anticotunnite caesium sulphide, (110) face, 13.5 Å film
functional: HSE03
theoretical bandgap energy: 2.1 eV

Au2Cu3Al2, (001) film, about 13 Å thick (on the ordered crystal's own axes), with Ga for the outermost Al
functional: DFT (PBEsol)
workfunction: 4.4 eV

MnCo5Ga4 in #123
functional: DFT (r2SCAN)
remark: doubtful
net spin moment: 0.5 μB/atom

Ta5WMo6 in #71, (001) face, 13.5 Å film
functional: EAM (force field)
surface energy σ: 2.2 J/m2

La2Zn2In3 in #11, Al substitutional on Zn (Al_Zn), 1 in 8
functional: vdW-DF2
DOS within ~0.4 eV of E_F: 0.490 states/eV per atom

Fe4CoAl, (110) film, about 8 Å thick
functional: hybrid DFT (HSE06)
largest atomic spin magnetic moment: 3.186 μ_B

ScAlGe in #129, Ta substitutional on Sc (Ta_Sc), 1 in 8
functional: DFT (r2SCAN)
substitution energy E_sub: 1.3 eV

CoRu3Cu2Al6 in #107
functional: PET-OMat-S (machine-learned potential)
ΔE_f: -0.5 eV per atom

Cs2MgMnF6 in #123
functional: SevenNet-0+D3(BJ) (machine-learned potential)
elastic modulus C44: 33.69 GPa
highest Γ-point phonon frequency of the simulation cell: 377.9 cm^-1
Poisson's ratio (Hill): 0.285
longitudinal sound velocity v_l (polycrystalline): 4.562 km/s
polycrystalline shear wave velocity: 2.500 km/s
Debye temperature (elastic): 330.2 K

monoclinic nickel tungsten oxide, Y substitutional on W (Y_W), 1 in 4
functional: r²SCAN+rVV10
remark: not the ground state
net spin magnetic moment per cell: 5 μ_B
largest atomic spin magnetic moment: 1.621 μ_B

HfCr2Al5 in #12
functional: r²SCAN+SOC
DOS within ~0.4 eV of E_F: 0.584 states/eV per atom

TiAgAl2 in #119, (100) face, 7.8 Å film
functional: HLE17
workfunction: 4.5 eV

Mg3BN3 (magnesium boronitride) in #123, Pb substitutional on B (Pb_B), 1 in 8
functional: hybrid DFT (HSE06)
theoretical largest spacing between adjacent energy levels near the Fermi level: 1.405 eV
theoretical energy gap between occupied and unoccupied states: 0.000 eV
net spin magnetic moment per cell: 1 μ_B
largest atomic spin magnetic moment: 0.255 μ_B

Ir2Si in #62, (100) face, 13.1 Å film
functional: HSEsol
remark: doubtful: it includes the strain energy of another functional's geometry
surface energy σ: 3.0 J/m2

4H-carborundum in #186, S substitutional on C (S_C) (site 1 of 2), 1 in 16
functional: TM
substitution energy E_sub: 2.5 eV

Ti8CN4 in #166, neutral N vacancy defect (Vac_N) (site 1 of 2), 26-atom cell, from the pure elements
functional: r²SCAN+D3(BJ)
formation enthalpy: 4.4 eV

SrTa2O6 (strontium metatantalate) in #162
functional: hybrid DFT (HSE06)
theoretical bandgap energy: 6.1 eV
measured: SrTa2O6 (phase not stated): band gap 4.4 eV (powder)

WNi3 in P63/mmc
functional: TM
remark: doubtful: it includes the strain energy of another functional's geometry
ΔE_f: 0.0 eV per atom

Cr3Mn3O8 in #12, neutral Cr vacancy defect (Vac_Cr) (site 2 of 2), 28-atom cell
functional: r²SCANh
remark: not the ground state
net spin magnetic moment per cell: 40 μ_B
largest atomic spin magnetic moment: 4.165 μ_B

HfTa4C5 (tetratantalum hafnium pentacarbide) in #87, (001) face, 4.5 Å film
functional: DFT (r2SCAN)
DOS within ~0.2 eV of E_F: 0.339 states/eV per atom

AuAsTe, (010) film, about 8 Å thick (on the ordered crystal's own axes), with Bi for the outermost As
functional: DFT-LDA
workfunction: 4.4 eV

GdIn in #166
functional: AM05+U
DOS within ~0.4 eV of E_F: 0.658 states/eV per atom
spin polarization around the Fermi energy: 11.72 %
largest atomic spin magnetic moment: 6.960 μ_B

Rb4CuSi2O7 in #2, neutral Rb interstitial (Rb_i), 28-atom cell
functional: DD-RSH-CAM
theoretical energy gap between occupied and unoccupied states: 5.449 eV
net spin magnetic moment per cell: 1 μ_B
largest atomic spin magnetic moment: 0.832 μ_B

Y2ScGa9 in #123, neutral Ga vacancy defect (Vac_Ga) (site 1 of 4), 24-atom cell, from the pure elements
functional: hybrid DFT (HSE06)
remark: doubtful: it includes the strain energy of another functional's geometry
formation enthalpy: 1.0 eV

Pd (palladium) in #225, substitutional Re (Re_Pd), 1 in 27
functional: DFT (PBEsol)
DOS within ~0.4 eV of E_F: 1.492 states/eV per atom

PrNiON in #47
functional: hybrid DFT (HSE06)
largest atomic spin magnetic moment: 1.887 μ_B

YNiZnSi2 in #119, (100) face, 5.9 Å film
functional: DFT-LDA
DOS within ~0.2 eV of E_F: 0.621 states/eV per atom

SiP, sheet
functional: vdW-DF3-opt1
CBM depth below vacuum: 4.6 eV

In3Se4 in #215
functional: DFT (PBEsol)
a: 5.951 angstrom

HfNi2As2 in P-3m1, neutral Hf-on-Ni antisite, 30-atom cell, from the pure elements
functional: DFT (PBEsol)
formation enthalpy: 0.1 eV

V5W4Ru in P4/mmm, (110) surface, 8.6 Å film
functional: hybrid DFT (HSE06)
theoretical bandgap energy: 0.0 eV

Ca6Mg5Al in #12
functional: hybrid DFT (HSE06)
DOS within ~0.4 eV of E_F: 0.575 states/eV per atom